Calculated properties

Crystal; Symmetry; Method; Elastic stiffness constant C44 [GPa]
AlAsGa2P2; I-4m2; GFN1-xTB (tight binding); 45.16